ordered Na₀.₅Li₀.₅In (space group P4/mmm) | r²SCAN+rVV10 | ρ_calc: 4.69 g/cc | decomposition energy (negative if stable): 105 meV/atom | cohesive energy: 2.21 eV atom⁻¹ | N(EF): 0.41 per eV per atom